{"formula": "Fe₅Ga", "sg": "Cmmm", "xc": "r²SCAN", "net magnetization [μ_B/atom]": 2.19}
{"formula": "Ge₆Si₃P₄S₁₂", "sg": "P4̄3m", "xc": "r²SCAN", "theoretical density [g cm⁻³]": 1.36, "energy relative to competing phases [meV/atom]": 46, "E_coh [eV per atom]": 3.84}
{"formula": "(100)-oriented LaNi₂As₂ surface", "sg": "Imm2", "case": "no spin", "xc": "r²SCAN", "surface energy per unit area [J m-2]": 0.91}
{"formula": "(121)-oriented Zn₄(O₂)(SeO₄)₃ surface", "sg": "I4̄", "xc": "r²SCAN", "remark": "perhaps lowered by a distortion", "surface energy per unit area [J m-2]": 0.42}
{"formula": "Ta₃₇Se₃₀", "sg": "Pm", "xc": "r²SCAN+D4", "theoretical density [g cm⁻³]": 10.96, "energy relative to competing phases [meV/atom]": 33, "total density of states (TDOS) at E_F [per eV per atom]": 0.42}
{"formula": "Fe2NiSi3", "sg": "P212121", "xc": "r²SCAN", "K_0 [GPa]": 190}
{"formula": "Mn₂Sc₃AlO₈", "sg": "P2₁/m", "xc": "r²SCAN+U", "theoretical density [g cm⁻³]": 4.47, "energy relative to competing phases [meV/atom]": 97}
{"formula": "RbTa₈B₂Te₈", "sg": "P4/m", "xc": "r²SCAN", "V/N [A^3/atom]": 26.5}
{"formula": "ZnTa2F12", "sg": "R-3", "xc": "r²SCAN+D4", "ΔE_f [eV per atom]": -3.35}
{"formula": "Hf7SnB12Sb", "sg": "P3m1", "xc": "GGA-PBEsol", "net magnetization [μ_B/atom]": 0.00}
{"formula": "PbZrO₄", "sg": "I4₁/a", "xc": "r²SCAN", "V/N [A^3/atom]": 12.2}
{"formula": "ScIn₃Se₆", "sg": "R3", "xc": "a fit to the RPA's screening (on r²SCAN's bands)", "range-separation parameter of the model dielectric function [Å⁻¹]": 1.22}